Simulation summary

| Formula | Space group | Method | Result |
|---|---|---|---|
| cubic Hg3ZnS4 | P-43m, No. 215 | DFT-HSE06 | calculated minimum direct band gap 1.04 eV |
| rhombohedral Ti5Ni4CuGaGe4 | R3m, No. 160 | DFT-HSE06 | calculated minimum direct band gap 0.99 eV; mass density 6.68 g/cm3; formation energy ΔEcp relative to the most competing phases 43 meV atom⁻¹ |
| tetragonal Y2O2Te | I4/mmm, No. 139 | DFT-HSE06 | calculated minimum direct band gap 3.03 eV |
| tetragonal Ca4SbBr5 | I41/amd, No. 141 | DFT-HSE06 | calculated minimum direct band gap 2.75 eV |
| 2H-CrS2 | - | HSE06+D3 | calculated minimum direct band gap 1.08 eV; mass density 3.94 g/cm3; formation energy ΔEcp relative to the most competing phases 358 meV atom⁻¹ |
| orthorhombic NaAg3Si2O6 | Pca21, No. 29 | DFT-HSE06 | calculated minimum direct band gap 2.49 eV |
| orthorhombic HgCd3Se4 | Pmn21, No. 31 | DFT-HSE06 | calculated minimum direct band gap 1.14 eV |
| Sr3Fe3NbSi2O14 | P321 | r2SCAN+U | calculated minimum direct band gap 3.18 eV |